- α-Al<sub>2</sub>O<sub>3</sub>, substitutional C on the O site, total magnetic moment 0 μB for q = +6 and 1 μB for q = +5, metastable configuration at q = +5: DFT-HSE06 (remark: it has rearranged away from the named sites; one charge is never the lowest (negative U); the same atoms are lower as another defect; an unsure charge correction) configuration-coordinate difference ΔQ between the q = +6 and q = +5 equilibrium geometries 2.80 amu^½ Å, maximum ionic displacement between the +6 and +5 charge states 0.37 Å